Calculated properties

[r²SCAN] RuYbB4 in Pbam (remark: metallic, and in good metals electrons carry most of the heat): ratio of bulk modulus to shear modulus = 1.18, longitudinal elastic wave velocity (vl) = 7.30 km/s, transverse sound velocity = 4.60 km/s, Debye-averaged speed of sound = 5.06 km/s, Debye temperature TD = 702 K, minimal lattice thermal conductivity (k_min) = 2.0 W/(m K)
[r²SCAN] IrSr2B10 in Pbam: electron occupation of the 5d subshell per iridium atom = 7.7, normalized first moment of the occupied Ir 5d projected density of states about EF = -2.70 eV, electron occupation of the 2p subshell per boron atom = 2.6, normalized first moment of the occupied B 2p projected density of states about EF = -3.99 eV
[r²SCAN] PtIr3Mg2Si4 in P-4m2: elastic constant C11 = 222 GPa, elastic constant C12 = 152 GPa, elastic constant C13 = 139 GPa, elastic constant C33 = 302 GPa, elastic constant C44 = 44.1 GPa, elastic constant C66 = 86.9 GPa
[r2SCAN+rVV10] KRb2HTe in P4/mmm: me* = 0.46 m₀
[GW (G₀W₀@r2SCAN)] CaBiO5P in P-1: computed band gap Eg = 5.77 eV
[r²SCAN] LaCrOS2 in Pnma: average spin moment per Cr atom including induced moments = 3 μB
[r²SCAN] Rh2GaBa5O11 in Pnma: formation energy = -2.23 eV per atom
[r2SCAN+rVV10] TiU2Tl2S6 in C2/m: cell volume per atom = 26.4 Å³/atom
[r²SCAN] Ga7In5 in P1: NN Ga–Ga separation = 2.58 Å, shortest In–Ga distance = 2.82 Å
[HSE] Y3LaSr3Te8 in R-3m: computed band gap in the presence of spin-orbit coupling = 0.00 eV
[r²SCAN] NbNaS2 in P63/mmc: ∂Eg/∂p = 14.9 meV/GPa, computed dE_g/d ln V = -1.24 eV, computed direct band gap deformation potential ∂Eg,dir/∂ln V = -2.71 eV, bulk modulus = 82.8 GPa
[r²SCAN] ordered Cs0.5K1.5ZnSn in Pm: me* = 0.83 m₀